First-principles data

r2SCAN meta-GGA predicts that hexagonal tantalum nickel silicide Ta3Ni5Si (No. 193) has a volume per atom of 13 Å^3/atom.
r2SCAN+U gives cubic actinium chromium oxide AcCrO3 (No. 221) a magnetic moment of 0.0 μB/atom.
r2SCAN meta-GGA predicts that tetragonal manganese chromium oxide Mn6CrO7 (No. 119) has a volume per atom of 13 Å^3/atom.
DFT-LDA predicts that tetragonal SrZn(CO3)2 (No. 118) has a ρ of 3.58 g/cm³.
r2SCAN meta-GGA predicts that CsCl-type VMn has an E_form of -0.2 eV atom⁻¹.
PBEsol+DMFT at 600 K with a fixed double counting predicts that Co3Si (P63/mmc) (double counting: fixed, kelvin: 600) has a DMFT magnetic-ion character of the band-edge states (lesser of the two edge values, 0 if there is no gap or a broad band defines it) of 0.0 %.
DFT (PBE) predicts that Mn2Co13Be3Si2 (I4/mmm) has a computed band gap E_g of 0.0 eV.
r2SCAN meta-GGA predicts that L21 Co2FeAl has a ρ of 7.36 g/cm³, a formation energy ΔE_cp relative to the most competing phases of -8 meV/atom, an E_coh of 4.82 eV atom⁻¹ and a DOS at the Fermi level of 0.23 per eV per atom.
r2SCAN meta-GGA gives tetragonal HfCoNi intermetallic (No. 107) a ρ of 11.60 g/cm³, a formation energy ΔE_cp relative to the most competing phases of 179 meV/atom, an E_coh of 5.48 eV atom⁻¹ and a DOS at the Fermi level of 0.65 per eV per atom.
r2SCAN meta-GGA gives trigonal manganese monoarsenide (No. 156) an E_form of -0.3 eV atom⁻¹. Experimentally, MnAs (kaneite, P63/mmc) has a formation enthalpy of -57.3 kJ/mol (single crystal, 298.15 K).
r2SCAN meta-GGA gives tetragonal manganese iron platinum nitride MnFe6PtN2 (No. 139) a magnetic moment of 2.0 μB/atom.
r2SCAN meta-GGA predicts that Mn2AsP (Pmma) has a ρ of 5.56 g/cm³, an E_coh of 3.64 eV atom⁻¹ and a DOS at the Fermi level of 0.425 per eV per atom.
r2SCAN meta-GGA predicts that Cr2O3 (R-3c) has a magnetic moment of 0.0 μB/atom.
HSE06 hybrid DFT gives Ba8Sb4H2O (I4/mmm) a computed band gap E_g of 1.1 eV.
r2SCAN+U gives LiNbO3-type gallium iron oxide a ρ of 5.81 g/cm³ and a formation energy ΔE_cp relative to the most competing phases of 28 meV/atom. Experiment gives FeGaO3 (orthorhombic, Pna21) a density of 5.53 g/cm³ (single crystal, X-ray density, Ga(2-x)Fe(x)O3 with x near 1, X-ray diffraction).
r2SCAN meta-GGA gives tetragonal lanthanum copper nickel oxide La2Cu3Ni2O8 (No. 139) (remark: the magnetic order is undecided) a largest atomic magnetic moment of 1.69 μB, a magnetization of 0.04 T, an absolute value of the spin polarization at E_F of 47 % and an energy gain of the FM state over the most stable alternative spin configuration of -35 meV per magnetic atom.